Q: What does ωB97X-D3(BJ) give for the transition structure for formation of ZnH(CH<sub>3</sub>) and CH<sub>3</sub>SiH<sub>2</sub>SiH<sub>3</sub> via gas-phase ligand exchange of Zn(CH<sub>3</sub>)<sub>2</sub> with Si<sub>2</sub>H<sub>6</sub> (on the singlet surface)?
A: The Si-C distance (forming bond) is 2.22 Å and the Si-C Mayer bond order (forming bond) is 0.60.

Q: What does B3LYP-D4/C-PCM give for the first transition state in the aqueous cleavage of the Si-C bond of Si(OH)3-CH2SiH3 (a cluster model of SiC or SiCO) by F⁻ (3 further explicit waters, etchant at 1 mol/L, associative path; at this point: Si-F forms)?
A: The Si-C distance (bond to the leaving group) is 1.865 Å, the magnitude of the imaginary frequency is 136 cm-1, the Si-F distance (forming bond) is 2.129 Å and the angle between the forming bond and the bond to the leaving group is 86 degrees.

Task: estimate the B3LYP-D4/C-PCM result for the first transition state in the aqueous cleavage of the Si-C bond of Si(OH)3-CH2SiH3 (a cluster model of SiC or SiCO) by OH⁻ (no further explicit waters, etchant at 1 mol/L, associative path; at this point: Si-O forms).
Answer: Si-C distance (bond to the leaving group) 1.864 Å, magnitude of the imaginary frequency 204 cm-1, Si-O distance (forming bond) 2.399 Å and angle between the forming bond and the bond to the leaving group 87 degrees

Task: estimate the B3LYP-D4/C-PCM result for the intermediate in the aqueous cleavage of the Si-C bond of Si(CH2SiH3)2F-CH2SiH3 (a cluster model of SiC or SiCO) by acid hydrolysis with H3O⁺ (3 further explicit waters, etchant at 1 mol/L, direct path with no adduct; at this point: with the bond whole).
Answer: Si-C distance (bond to the leaving group) 2.008 Å

Task: estimate the B3LYP-D4/C-PCM result for the second transition state in the aqueous cleavage of the Si-C bond of Si(OH)3-CH(SiH3)2 (a cluster model of SiC or SiCO) by HF2⁻ (3 further explicit waters, etchant at 1 mol/L, associative path; at this point: Si-C breaks and H transfer).
Answer: Si-C distance (bond to the leaving group) 2.850 Å and magnitude of the imaginary frequency 189 cm-1

Task: estimate the B3LYP-D4/C-PCM result for the first transition state in the aqueous cleavage of the Si-C bond of Si(CH2SiH3)2F-CH2SiH3 (a cluster model of SiC or SiCO) by acid hydrolysis with H3O⁺ (3 further explicit waters, etchant at 1 mol/L, direct path with no adduct; at this point: 2 H transfers).
Answer: Si-C distance (bond to the leaving group) 1.940 Å and magnitude of the imaginary frequency 1081 cm-1

Task: estimate the B3LYP-D4/C-PCM result for the first transition state in the aqueous cleavage of the Si-C bond of SiF3-CH3 (a cluster model of a low-k organosilicate) by two HF (3 further explicit waters, etchant at 1 mol/L, its parts already together, associative path; at this point: Si-F forms and H transfer).
Answer: Si-C distance (bond to the leaving group) 1.834 Å, magnitude of the imaginary frequency 137 cm-1, Si-F distance (forming bond) 2.303 Å and angle between the forming bond and the bond to the leaving group 83 degrees

Q: What does B3LYP-D4/C-PCM give for the first transition state in the aqueous cleavage of the Si-C bond of Si(OH)F2-CH3 (a cluster model of a low-k organosilicate) by HF2⁻ (3 further explicit waters, etchant at 1 mol/L, associative path; at this point: Si-F forms)?
A: The Si-C distance (bond to the leaving group) is 1.850 Å, the magnitude of the imaginary frequency is 129 cm-1, the Si-F distance (forming bond) is 2.174 Å and the angle between the forming bond and the bond to the leaving group is 83 degrees.